underdense amorphous InGaZnO₄ of density 4.75 g/cm³, O atom (bonded to 1 Ga and 2 Zn; 3.74 Å from the defect) at an O vacancy holding one H (charge +1; as H on metal; the missing O was bonded to 3 In; nearest metals In at 1.9 Å, In at 2.1 Å, In at 2.1 Å, Zn at 3.2 Å and Zn at 3.4 Å) by HSE06 on r2SCAN geometries (remark: such values missed their lab check; a learned potential made the glass) → quadrupole coupling C_Q of ¹⁷O 4.75 MHz